Task: estimate the HISS result for Zr2N2Se in P6_3/mmc (-0.5% biaxial strain in the (0001) plane).
Answer: calculated band gap 1.55 eV

Task: estimate the hybrid DFT (HSE06) result for PdAgO2 in R-3m.
Answer: calculated band gap 0.00 eV

Q: What does DSH give for Ba2SrO3 in Immm?
A: The calculated band gap is 4.81 eV.

Task: estimate the DFT (r2SCAN) result for Rb3NaAuICl2 in Pm.
Answer: calculated band gap 3.39 eV

Task: estimate the AM05 result for Au2TeS in Cmc2_1 (remark: doubtful: it relaxed to a cell whose proportions differ from the given one's by over 8%).
Answer: calculated band gap 0.00 eV

Q: What does DSH give for Sr2Sc2Si2PN5 in P1?
A: The calculated band gap is 3.72 eV.

Task: estimate the DD-PBE0+SOC result for ZnTeO4 in P2/c (+3.6% biaxial strain in the (010) plane, other dimensions held).
Answer: calculated band gap 3.05 eV

Task: estimate the DD-RSH-CAM result for ScCu2GaO4 in P-3m1.
Answer: calculated band gap 3.17 eV

Q: What does evGW0@PBEsol give for GeSiC2 in P-4m2 (at 4 GPa)?
A: The calculated band gap is 2.31 eV.

Task: estimate the rVV10 result for ZrTiSe3Te in P3m1.
Answer: calculated band gap 0.00 eV

Q: What does optB86b-vdW give for Ru2GeAl in P4/mmm?
A: The calculated band gap is 0.00 eV.

Task: estimate the hybrid DFT (HSE06) result for spinel ZnGa2O4 (-0.5% uniaxial strain along [111]).
Answer: calculated band gap 4.41 eV

Task: estimate the v2-sregTM result for MgPtTe in F-43m.
Answer: calculated band gap 0.00 eV

Task: estimate the HSE12s result for KCuSe in Cmcm.
Answer: calculated band gap 2.72 eV

Q: What does SG4 give for hexagonal Pt2Si?
A: The calculated band gap is 0.00 eV.

Q: What does r2SCAN+SOC give for Nb2Fe in I4/mcm?
A: The calculated band gap is 0.00 eV.